Calculated properties

trigonal Bi₂Ti₆N in No. 164, (0001)-oriented surface, film thickness 14.4 Å / DFT-PBEsol / vacuum work function 4.00 eV
monoclinic GaSr₂SbP in No. 11, (010)-oriented surface, film thickness 6.6 Å / DFT-PBEsol / vacuum work function 3.53 eV